Computed values

According to PBEsol, As3Sr2Zn2 (space group C2/m) (biaxially strained by -3.6% in the (001) plane) has a strain energy of 22.62 meV atom⁻¹ and an average in-plane stress (tensile positive) of -4.275 GPa.
At the PBEsol level, Co2Cu3Pt2 (space group C2/m) (+1.5% biaxial strain in (001), no Poisson relaxation) (remark: doubtful) shows a strain energy of 8.006 meV atom⁻¹.